When rhombohedral ordered GaSe₀.₇₅S₀.₂₅ (R3m) is calculated with PBEsol+D3, the E_form is -0.63 eV per atom.
We ran GGA-PBEsol on hexagonal Fe₃Si (P6₃/mmc) and found that its E_form is -0.30 eV per atom. Measurements on Fe3Si (Fm-3m) find a formation enthalpy of -0.243 eV/atom (298 K).
When tetragonal Ti₂Ta₂Co₅Ni (P4mm) is calculated with LDA (remark: doubtful: it includes the strain energy of another functional's geometry), the E_form is -0.24 eV per atom.
We ran GGA-PBE on La2AgInSb4 (P-4m2) and found that its E_form is -0.66 eV per atom.
We ran PET-OMat-S (machine-learned potential) on Ag2InGaTe4 (Ama2) and found that its E_form is -0.25 eV per atom.
When orthorhombic ordered In₀.₂₅Ga₀.₇₅Sb₀.₅As₀.₅ (Amm2) is calculated with PBE+D3(BJ), the E_form is -0.15 eV per atom.
We ran GGA-PBE on rhombohedral TiNbCAl (R3m) and found that its E_form is -0.61 eV per atom.
When KPbAs (P42/mmc) is calculated with SevenNet-0 (machine-learned potential), the E_form is 0.02 eV per atom.
We ran PBE+D3(BJ) on monoclinic WMo₂VTe₈ (Pm) and found that its E_form is -0.24 eV per atom.
We ran GGA-PBE on monoclinic ordered Zr₀.₂₅Ti₀.₇₅Si (Pm) and found that its E_form is -0.79 eV per atom.
We ran PET-MAD-S 1.6 (machine-learned potential) on monoclinic ScGa₂BN₄ (Pm) and found that its E_form is -0.89 eV per atom.
We ran GGA-PBE on tetragonal RuCoGaAl (P4mm) and found that its E_form is -0.45 eV per atom.
When tetragonal Mo₂Fe₂N (P4/mmm) is calculated with GGA-PBE (remark: doubtful: it includes the strain energy of another functional's geometry), the E_form is 0.02 eV per atom.
When trigonal Sn₅Pb₇Si₄ (P3m1) is calculated with LDA+SOC (remark: doubtful: it includes the strain energy of another functional's geometry), the E_form is 0.34 eV per atom.
We ran PET-MAD-S 1.6 (machine-learned potential) on monoclinic SnCSi (Cm) and found that its E_form is 0.43 eV per atom.
When cubic NaBaZrNbO₆ (F4̄3m) is calculated with optB88-vdW, the E_form is -3.25 eV per atom.
We ran GGA-PBEsol on monoclinic ordered PtGe₀.₅Si₀.₅ (P2₁/m) and found that its E_form is -0.60 eV per atom.
We ran GGA-PBEsol on perovskite-type Mn₄C (remark: doubtful: it includes the strain energy of another functional's geometry) and found that its E_form is -0.01 eV per atom.
When monoclinic ordered CsO₃Br₀.₅Cl₀.₅ (Cm) is calculated with SevenNet-l3i5 (machine-learned potential), the E_form is -0.72 eV per atom.
We ran GGA-PBE on ZnIn2Se4 (Aem2) (remark: doubtful: it includes the strain energy of another functional's geometry) and found that its E_form is -0.57 eV per atom.
When rhombohedral Sr₃Mn₂O₈ (R3̄m) is calculated with r²SCAN, the E_form is -2.56 eV per atom.
When HfWTi2O8 (C222) is calculated with revPBE (remark: doubtful: it includes the strain energy of another functional's geometry), the E_form is -2.67 eV per atom.
We ran GGA-PBEsol on orthorhombic K₂Sr₈Si₃S₅ (Fmm2) (remark: doubtful: it includes the strain energy of another functional's geometry) and found that its E_form is -1.00 eV per atom.
When tetragonal Cu₃Mg₂CdAs₄ (P4̄2m) is calculated with PET-OMat-S (machine-learned potential), the E_form is -0.05 eV per atom.